Computed values

Within BEEF-vdW, a (1 1 1) slab of cubic Ru6Nb2B [Fm-3m] (18.2-Å-thick slab) is found to have a work function of 5.14 eV.
Within hybrid DFT (HSE06), a (0 1 0) slab of monoclinic Zn4Au2Mg3 [C2/m] (6.4-Å-thick slab) is found to have a work function of 4.02 eV.
Within r2SCAN+SOC, a (1 1 0) slab of cubic GaCuY2 [Fm-3m] (4.9-Å-thick slab) (remark: doubtful) is found to have a work function of 3.48 eV.
A film, in (111) orientation, of Ga6FeY2 (film thickness ~15 Å, plane indexed on the ordered lattice, Zn replacing the outermost Ga atoms) was studied in DFT (r2SCAN) (remark: doubtful), where its work function equals 3.78 eV.
The (10-10) surface of Mg4IrRh3 [R-3m] (6.3 Å film) was studied in DFT (r2SCAN), where its work function equals 4.15 eV.
A film, in (11-20) orientation, of AlAg2Ba (film thickness ~11 Å, plane indexed on the ordered lattice, Li replacing the outermost Ag atoms) was studied in BLYP, where its work function equals 2.10 eV.
Within r2SCAN+D4, the I_Te defect (6-fold site) in a sheet of Bi3Te4 (25% I doping) (remark: doubtful) is found to have a work function of 4.43 eV.
Within DFT (PBEsol), a (0 1 0) slab of orthorhombic Al5Pd2Ba [Immm] (14.6-Å-thick slab) is found to have a work function of 3.62 eV.